First-principles data

According to DFT-LDA, CoNi (space group Pmma, orthorhombic) (pressurized to 10 GPa) has a μ_orb of the most magnetic element of 0.067 μ_B.
According to r2SCAN meta-GGA, Hf3VNi4 (space group P4/mmm) (remark: doubtful) has a μ_orb of the most magnetic element of 0.013 μ_B.
At the DFT (PBEsol) level, B2 CoFe (uniaxial strain ε = -0.8% along [001]) shows a μ_orb of the most magnetic element of 0.054 μ_B, an energy relative to the unstrained structure of 0.435 meV/atom and a σ_uniaxial (tensile > 0) of -1.414 GPa.
According to DFT (PBEsol), VMnIrRh (space group Pmmm, orthorhombic) (+3% equibiaxial strain in (001)) (remark: doubtful) has a μ_orb of the most magnetic element of 0.033 μ_B, an energy relative to the unstrained structure of 28.03 meV/atom and an average in-plane stress (σ_xx + σ_yy)/2 (tensile > 0) of 10.74 GPa.
According to DFT (PBEsol), L21 MnCo2Al (-0.75% equibiaxial strain in (001)) has a μ_orb of the most magnetic element of 0.015 μ_B, an energy relative to the unstrained structure of 1.054 meV/atom and an average in-plane stress (σ_xx + σ_yy)/2 (tensile > 0) of -1.981 GPa.